Computed values

With rVV10, we obtain for hexagonal Mg$_4$IrAuSn$_2$ [P-6m2] a formation energy from the elements of -0.29 eV per atom.